Computed values

[hybrid DFT (HSE06)] tetragonal LaNdO2Te (I4mm), elements: La and Nd: ΔE for the lowest-energy La↔Nd site swap = 0.00 eV